We ran r²SCAN+rVV10 on MoBi2S (C2/m) and found that its calculated VBM–CBM gap is 0.0 eV.

We ran r2SCAN meta-GGA on Sr3RhC4 (C2/m) and found that its calculated VBM–CBM gap is 0.0 eV.